DFT results

Formula & Space group & Case & Functional & Remark & Result & experimental value \\
\hline
tetragonal Cu$_{2}$CaGeTe$_{4}$ & I$\bar{4}$, no. 82 & - & MACE-MPA-0+D3(BJ) (machine-learned potential) & without LO-TO splitting & highest-frequency Γ mode without LO–TO splitting 201 1/cm & - \\
monoclinic AsS (arsenic monosulfide) & C2/c, no. 15 & at 1.5 GPa & HSE06+D3 & - & computed bandgap energy 2.3 eV & AsS (realgar, P21/c) at ambient pressure: band gap = 2.5 eV \\
Mg2LiCd3Cu2 & C222 & - & PBEsol & - & lowest q = 0 optical phonon frequency ν$_{opt}$ (minus sign if imaginary) 48.20 1/cm & - \\
monoclinic Sr$_{5}$N$_{2}$Se$_{2}$ & C2/m, no. 12 & at 4 GPa & PBEsol & - & harmonic mean of the directional hole effective masses 1.016 m_e & - \\
monoclinic Ga$_{2}$Al$_{2}$P$_{3}$Sb & Cm, no. 8 & - & PBEsol & doubtful & average electronic part of the relative permittivity 10.76; long-wavelength index of refraction (isotropic average) 3.280 & - \\
monoclinic AsS$_{2}$ & C2/m, no. 12 & on the lattice of SbS2 & HSE06+D3 & - & computed bandgap energy 1.6 eV & - \\
monoclinic Na$_{4}$GaCl$_{5}$ & C2/m, no. 12 & -2% biaxial strain in the (001) plane & PBEsol & - & average volume per atom 22 A^3/atom & - \\
trigonal NbWIr$_{6}$ & P$\bar{3}$m1, no. 164 & - & r²SCAN & doubtful: it includes the strain energy of another functional's geometry & heat of formation -0.5 eV/atom & - \\
monoclinic In$_{2}$Ga$_{2}$BAs$_{5}$ & Cm, no. 8 & -2% uniaxial strain along [100] & HSE06 & - & computed minimum direct band gap 1.027 eV; energy relative to the unstrained structure 4.040 meV atom⁻¹; σ (uniaxial, tension positive) -2.724 GPa & - \\
SrFeCr2O8 & P-3m1 & - & PET-OMat-S (machine-learned potential) & - & average volume per atom 15 A^3/atom & - \\
monoclinic Ba$_{3}$SrPd$_{4}$Te$_{4}$ & C2, no. 5 & +1.5% biaxial strain in the (010) plane & optB88-vdW & doubtful: the gap is so narrow that the bands may be crossed or inverted & computed bandgap energy 0.1 eV & - \\
tetragonal Fe$_{2}$CoPtNi$_{2}$ & P4mm, no. 99 & - & LDA & - & M$_{orb}$ for the most magnetic atomic species 0.065 Bohr magnetons; polycrystalline Poisson's ratio ν (Hill average) 0.315; polycrystalline longitudinal sound velocity 5.690 km s⁻¹; isotropic aggregate V$_{S}$ 2.955 km s⁻¹; θ$_{D}$ from the mean sound velocity 439.7 K & - \\
Zr6TiV3Ag2 & Cmmm & - & PBEsol & doubtful & density of states within about 0.4 eV of the Fermi energy 1.238 states/eV per atom; spin polarization near E$_{F}$ -2.57 %; maximum local spin moment 1.273 Bohr magnetons; ΔE relative to the I4mm configuration 0.379 meV atom⁻¹ & - \\
tetragonal V$_{2}$B & I4/mcm, no. 140 & at 20 GPa & LDA & - & density of states within about 0.2 eV of the Fermi energy 0.570 states/eV per atom & - \\
monoclinic Sc$_{6}$Zn$_{6}$SnPb$_{2}$ & C2/m, no. 12 & at 6 GPa & r²SCAN & - & lattice constant a 7.755 angstrom; unit-cell parameter b 13.40 angstrom; c-axis length 5.326 angstrom; density 7.196 g/cm³; average nearest-neighbor distance 2.642 angstrom; distance from zinc to the closest atom in its first coordination shell 2.431 angstrom & - \\
orthorhombic La$_{3}$Ga$_{4}$ & Immm, no. 71 & - & HSE06 & - & computed bandgap energy 0.0 eV & - \\
TaNb5P6 & Amm2 & - & PBEsol & - & average volume per atom 16 A^3/atom & - \\
monoclinic C$_{14}$H$_{8}$O$_{2}$ & P2$_{1}$/c, no. 14 & - & HSE06+D3 & - & computed bandgap energy 3.4 eV & - \\
W4Ge3Si5 & Cm & - & r²SCAN & - & distance from silicon to the closest atom in its first coordination shell 2.589 angstrom; distance from silicon to the furthest atom in its first coordination sphere 2.703 angstrom & - \\
orthorhombic HfMnCoPt & Pmmm, no. 47 & - & LDA & - & magnetization M 0.9 μB per atom & - \\
AuBa$_{2}$N & R3m & - & PBEsol & doubtful & effective mass of electrons 0.24 m_e & - \\
rhombohedral Ca$_{4}$Se$_{3}$ & R$\bar{3}$m, no. 166 & +1% biaxial strain in the (11-20) plane & LDA & - & density of states within about 0.2 eV of the Fermi energy 0.192 states/eV per atom & - \\
rhombohedral SnSi$_{8}$C & R3m, no. 160 & - & r2SCAN+SOC & - & average volume per atom 19 A^3/atom & - \\
hexagonal AuNiSn & P$\bar{6}$2m, no. 189 & +1.6% biaxial strain in the (11-20) plane, other dimensions held & WC & - & density of states within about 0.2 eV of the Fermi energy 0.618 states/eV per atom & - \\
monoclinic C$_{4}$H$_{8}$CuN$_{2}$O$_{4}$ & P2$_{1}$/c, no. 14 & - & vdW-DF-cx & - & maximum local spin moment 0.571 Bohr magnetons & - \\
monoclinic LaAlSiO$_{5}$ & C2/c, no. 15 & - & r²SCAN & - & average volume per atom 11 A^3/atom & - \\
monoclinic La$_{4}$SiGeBr$_{4}$ & P2/m, no. 10 & - & HSE06+D3 & - & lattice constant a 7.608 angstrom; unit-cell parameter b 4.398 angstrom; c-axis length 10.42 angstrom; density 4.792 g/cm³; average nearest-neighbor distance 3.065 angstrom; conventional unit-cell parameter β 104.1 degrees & - \\
hexagonal Zr$_{3}$Ru$_{3}$GeSi$_{2}$ & P$\bar{6}$2m, no. 189 & - & PBEsol & - & average volume per atom 16 A^3/atom & - \\
trigonal HfTi$_{4}$Te$_{10}$ & P$\bar{3}$m1, no. 164 & - & rev-vdW-DF2 & - & computed bandgap energy 0.0 eV & - \\
Ta3O8 & Pmma & -1.5% uniaxial strain along [010] & PBEsol & - & computed bandgap energy 0.0 eV & - \\
triclinic K$_{2}$Sn$_{4}$SeS$_{7}$ & P1, no. 1 & +3% biaxial strain in the (010) plane & HSE06 & - & computed bandgap energy 2.5 eV & - \\
tetragonal La$_{2}$NiSnO$_{6}$ & P4/mmm, no. 123 & at 4.5 GPa & r²SCAN & - & volume change -2.388 % & - \\